First-principles data

At the r²SCAN level, CsBrF (No. 139) shows a mass per unit volume of 4.13 g/cm3 and a signed distance to the hull of all other phases (positive above) of -19 meV per atom. At the r²SCAN level, intermetallic Er₃Pt₂ (No. 164) shows a mass per unit volume of 12.57 g/cm3, a signed distance to the hull of all other phases (positive above) of 15 meV per atom and a density of states at the Fermi energy of 0.41 per eV per atom.